amorphous In-Ga-Zn oxide (In:Ga:Zn = 1:3:6); r²SCAN (remark: a learned potential made the glass); average coordination number around O atoms: 3.55